DFT results

## bare cubic TaN(100), distorted, reaction Ru(EtCp)(NC4H4) → Ru(EtCp)* + NC4H4* (Ru(EtCp)(NC4H4) = (ethylcyclopentadienyl)(pyrrolyl)ruthenium), 1.54 nm² cell
r2SCAN+rVV10 results
remark: a structure isn't fully relaxed; the ideal slab's distortion is peculiar to this cell
d_TS(Ru–N) of the bond cleaved in the reaction: 2.72 angstrom
smallest of the 4 scissile ruthenium–carbon bond distances at the transition state: 3.50 angstrom
longest ruthenium–carbon distance in the transition state among the 4 such bonds broken in the reaction: 4.74 angstrom
minimum possible magnitude of the transition state's imaginary frequency: 77 cm⁻¹
ΔZPE‡ relative to the separated reactants: -0.01 eV